Simulation summary

GGA-PBEsol predicts that magnesium cadmium zinc sulfide (MgCdZnS<sub>3</sub>) (space group No. 44) has a bulk modulus K of 66 GPa.